Simulation summary

a tetragonal ScHf4N4(001) slab (I4/m, tetragonal) (6.7 Å film) was studied in r²SCAN, where its density of states within about 0.2 eV of the Fermi level equals 0.453 states/eV per atom.
A Na-for-Hf substitution in monoclinic hafnium trisulphide (P2_1/m, monoclinic) (1 in 8) was studied in vdW-DF-C09 (remark: doubtful: the moment doesn't fit the electron count, so bands are partly filled on this k-mesh), where its theoretical widest gap near the Fermi level equals 0.600 eV and its theoretical gap between filled and empty levels equals 0.000 eV. In experiments on undoped HfS3 (ZrSe3 type, P21/m), the optical gap is 2.8 eV (optical absorption).